C3 Hf2 W2 (No. 12) by PET-OMat-S (machine-learned potential) → lowest zone-centre optic mode frequency (negative when imaginary) 118.0 cm-1
Al5 As2 In2 P5 (No. 160) by MACE-MPA-0 (machine-learned potential) → lowest zone-centre optic mode frequency (negative when imaginary) 38.83 cm-1
Co6Al5Si (Cmmm) by SevenNet-l3i5 (machine-learned potential) → lowest zone-centre optic mode frequency (negative when imaginary) 126.7 cm-1
Ag2 Al1 Ti1 (No. 225) by HISS → lowest zone-centre optic mode frequency (negative when imaginary) 118.0 cm-1
Cd5 Li4 (No. 139) by PET-OMat-S (machine-learned potential) → lowest zone-centre optic mode frequency (negative when imaginary) 53.43 cm-1
As1 Au3 H3 La3 Sb2 (No. 146) by PET-MAD-S 1.6 (machine-learned potential) → lowest zone-centre optic mode frequency (negative when imaginary) 34.88 cm-1
CF4 (C2/c), at 8 GPa by vdW-DF2 → lowest zone-centre optic mode frequency (negative when imaginary) 97.42 cm-1
Rb1 Sc1 Te2 (No. 194) by r2SCAN → lowest zone-centre optic mode frequency (negative when imaginary) 30.95 cm-1
Ir1 Nb2 O8 Ru1 (No. 44) by MACE-MPA-0 (machine-learned potential) → lowest zone-centre optic mode frequency (negative when imaginary) 86.12 cm-1
TiAu3 (Pm-3m) by MACE-MPA-0 (machine-learned potential) → lowest zone-centre optic mode frequency (negative when imaginary) 48.68 cm-1
Ba1 Hf1 Se3 (No. 38) by PBEsol → lowest zone-centre optic mode frequency (negative when imaginary) 13.93 cm-1, strong-absorption onset (α = 10 μm⁻¹) 1.374 eV, R at 589 nm 37.70 %, n(589 nm) 3.723, absorption index k at 589 nm 1.262, n(193 nm) 2.036
Cr6 P1 Sn1 (No. 200) by PBEsol → lowest zone-centre optic mode frequency (negative when imaginary) 151.8 cm-1
Ag4CuIn (F-43m) by MACE-MPA-0 (machine-learned potential) → lowest zone-centre optic mode frequency (negative when imaginary) -59.35 cm-1
Na1 Nb1 Te2 (No. 187) by HISS+SOC → lowest zone-centre optic mode frequency (negative when imaginary) 108.4 cm-1
Mo4 Nb1 Ti3 (No. 123) by PET-OMat-S (machine-learned potential) → lowest zone-centre optic mode frequency (negative when imaginary) 105.7 cm-1
Co1 Pt1 Ti1 Zn1 (No. 216) by PET-OMat-S (machine-learned potential) (remark: not the ground state) → lowest zone-centre optic mode frequency (negative when imaginary) 150.5 cm-1
As4 B3 Ga3 Sb2 (No. 156) by MACE-MPA-0 (machine-learned potential) → lowest zone-centre optic mode frequency (negative when imaginary) 33.06 cm-1
Cs1 Cu1 In1 Se2 (No. 67) by MACE-MPA-0 (machine-learned potential) (remark: doubtful: it relaxed to a cell whose proportions differ from the given one's by over 8%) → lowest zone-centre optic mode frequency (negative when imaginary) -40.90 cm-1
USrO4 (R-3m) by r2SCAN → lowest zone-centre optic mode frequency (negative when imaginary) 125.8 cm-1, direction-averaged optical dielectric constant 5.628, zero-frequency electronic refractive index (directional average) 2.372, optical anisotropy Δn (n_e − n_o) -0.370
CuPt-ordered Ga2PAs by r2SCAN → lowest zone-centre optic mode frequency (negative when imaginary) 75.86 cm-1
Ge1 O4 W1 (No. 113) by MACE-MPA-0 (machine-learned potential) → lowest zone-centre optic mode frequency (negative when imaginary) 113.0 cm-1
As1 Cu1 F1 Sr1 (No. 129) by PBEsol → lowest zone-centre optic mode frequency (negative when imaginary) 56.89 cm-1
scheelite-type ErAsO4 by MACE-MPA-0 (machine-learned potential) → lowest zone-centre optic mode frequency (negative when imaginary) 108.1 cm-1
Ca5Te4Se (C2/m) by SevenNet-l3i5 (machine-learned potential) → lowest zone-centre optic mode frequency (negative when imaginary) 51.15 cm-1
N3 O1 Ta1 Y2 (No. 71) by HISS → lowest zone-centre optic mode frequency (negative when imaginary) -205.5 cm-1
Ca1 Co8 Sn4 Sr1 (No. 97) by SevenNet-0 (machine-learned potential) → lowest zone-centre optic mode frequency (negative when imaginary) 46.86 cm-1
WFe5 (P-62m) by EAM (force field) → lowest zone-centre optic mode frequency (negative when imaginary) 73.13 cm-1
Co1 Fe3 Ni1 Pd1 (No. 99) by PET-OMat-S (machine-learned potential) → lowest zone-centre optic mode frequency (negative when imaginary) 113.6 cm-1
Ta2WGe2 (P4/mbm) by rev-vdW-DF2 → lowest zone-centre optic mode frequency (negative when imaginary) 56.87 cm-1
MnAl6Ga2 (P-62m) by PBEsol → lowest zone-centre optic mode frequency (negative when imaginary) 83.37 cm-1
Al3 S4 (No. 227) by MACE-MPA-0 (machine-learned potential) → lowest zone-centre optic mode frequency (negative when imaginary) 133.0 cm-1
Cu2 In2 S1 Se2 Te1 (No. 1) by PET-OMAD-S (machine-learned potential) → lowest zone-centre optic mode frequency (negative when imaginary) 53.77 cm-1